DFT results

[r2SCAN] trigonal Cs2F6InLi (P-3m1, no. 164), [11-20]–[0001] shear strain: +1.5%: lowest zone-center optical phonon frequency (negative if imaginary) = 44.16 cm^-1
[PBEsol] tetragonal CoGa5La (P4/mmm, no. 123): density ρ = 7.189 g/cm³, mean nearest-neighbor separation = 2.634 Å, a-axis lattice constant = 4.268 Å, unit cell dimension c = 6.930 Å, average distance from the Ga site to the atoms in its nearest-neighbour shell = 2.773 Å
[HISS] monoclinic Au2OP2Se3 (Cm, no. 8): calculated band gap = 0.00 eV
[rVV10] CdI2-type Se2Sn (remark: doubtful: it relaxed to a cell whose proportions differ from the given one's by over 8%; without LO-TO splitting): highest phonon wavenumber at q = 0 (without LO–TO splitting) = 221 cm^-1
[PET-OMAD-S (machine-learned potential)] cubic PbSn3Te4 (Pm-3m, no. 221): polycrystalline transverse sound velocity = 1.740 km/s, Debye temperature Θ_D from the average sound velocity = 182.5 K
[HSE06] rhombohedral FeLiO6Sn2 (R3, no. 146) (remark: not the ground state): formation enthalpy = -1.71 eV atom⁻¹
[PBEsol] MgHg2ZnSe4 (R3m), +0.8% uniaxial strain along [0001]: calculated band gap = 0.00 eV
[WC] Ti2GaGe3 (Amm2): mean density of states in a window of roughly ±0.2 eV centred on E_F = 0.329 states/eV per atom
[LDA] ZrVI6 (P-31m), at 4 GPa (remark: not the ground state): V/N = 29.2 Å³ per atom
[r2SCAN] CdLa3O (Pm-3m), +2% uniaxial strain along [110]: lowest zone-center optical phonon frequency (negative if imaginary) = 62.47 cm^-1
[PBEsol] tetragonal GaMg3 (I4/mmm, no. 139) (remark: without LO-TO splitting): highest phonon wavenumber at q = 0 (without LO–TO splitting) = 269 cm^-1
[r2SCAN] In2GeTe (I-42d) (remark: without LO-TO splitting): highest phonon wavenumber at q = 0 (without LO–TO splitting) = 243 cm^-1
[HSE12s] tetragonal CuIn3S2Sb2 (P-4m2, no. 115): bulk modulus B = 53 GPa
[r2SCAN] hexagonal BeO (P63/m, no. 176), pressure: 3 GPa: (V − V_0)/V_0 = -1.626 %
[HSE06] tetragonal Al4Ni5Sc (P4/mmm, no. 123): formation enthalpy = -0.66 eV atom⁻¹
[PET-OMAD-S (machine-learned potential)] rhombohedral Al4Pt2Ru (R-3m, no. 166), uniaxially strained by -2% along [0001]: V/N = 14.8 Å³ per atom